Computed values

tetragonal GaAl4N5 [I-4, no. 82]
functional: HSE06
theoretical Eg^dir: 4.971 eV